r2SCAN meta-GGA gives Ir1 Nb1 Zr2 (Ama2) (on the lattice of Ta2NbIr) a resistivity ρ at 300 K of 43.8 μΩ cm. MACE-MPA-0 (machine-learned potential) predicts that Ba2 Se6 Sn1 Ti1 (Fm-3m) has an average volume per atom of 28.5 Å^3/atom. r2SCAN meta-GGA predicts that monoclinic barium carbonate has a frequency of the lowest Γ-point optical mode (negative values denote imaginary frequencies) of 62.19 1/cm, a one-third of the trace of the high-frequency dielectric tensor of 2.668 and a zero-frequency electronic refractive index (directional average) of 1.633. Measurements on BaCO3 (aragonite type, Pnma) find a refractive index of 1.62 (average over the principal directions). DFT (PBEsol) predicts that Br2 Cl2 K1 Rb1 Tl2 (P2/m) has a bulk modulus B0 of 19 GPa. r2SCAN+rVV10 gives Hf3Ir6Zn2Ga (Immm) (remark: doubtful: it includes the strain energy of another functional's geometry) a formation energy from the elements of -0.86 eV atom⁻¹. PET-OMAD-S (machine-learned potential) predicts that Pt3 W1 (Pmmm) (remark: without LO-TO splitting) has a highest optical phonon frequency at Γ of 201 1/cm. HSE06 hybrid DFT gives La1 Si1 Zn1 (P-6m2) (+3% biaxial strain in the (0001) plane) a frequency of the lowest Γ-point optical mode (negative values denote imaginary frequencies) of 109.2 1/cm. DFT (PBEsol) gives Sc2AuIn (P4/mmm) a bulk modulus B0 of 92 GPa. r2SCAN+D3(BJ)-ATM gives CdB2O4 (Cccm) (+0.8% uniaxial strain along [100]) an E_strain of 0.874 meV/atom and an axial stress under uniaxial loading (tensile positive) of 3.766 GPa. HSE03 gives Cd3 Mg1 S3 Se1 (P3m1) (at 2 GPa) a theoretical VBM–CBM gap of 1.88 eV. DFT-LDA predicts that Al1 Au1 Li1 Sc1 (F-43m) has a hole effective mass (harmonic mean over directions) of 0.442 m_e, an isotropic shear modulus μ (Hill approximation) of 66.16 GPa, an E_Hill of 164.7 GPa, a c11 of 158.8 GPa and a c12 of 82.06 GPa. r2SCAN meta-GGA gives rutile vanadium dioxide (at 2.5 GPa) a magnetic moment per atom of 0.33 μB/atom. r2SCAN meta-GGA gives As1 Bi3 In4 (R3m) (on the lattice of Ga4AsBi3) (remark: without LO-TO splitting) a highest optical phonon frequency at Γ of 244 1/cm. HSE06 hybrid DFT predicts that CuAu-ordered copper indium sulfide (+3% biaxial strain in the (110) plane, other dimensions held) has a frequency of the lowest Γ-point optical mode (negative values denote imaginary frequencies) of 68.86 1/cm. DFT (PBEsol) predicts that PdNiSb (F-43m) has an electronic DOS in a window of about ±0.2 eV centered on the Fermi energy of 0.638 states/eV per atom, a ⟨vF⟩ of 6.734 10⁵ m/s, a free-carrier plasma energy averaged over all directions of 6.909 eV and a ρ0λ averaged over transport directions of 7.237 10⁻¹⁶ Ω m². PET-MAD-S 1.6 (machine-learned potential) gives La2Zn3Ge (Pmm2) (remark: without LO-TO splitting) a highest optical phonon frequency at Γ of 186 1/cm.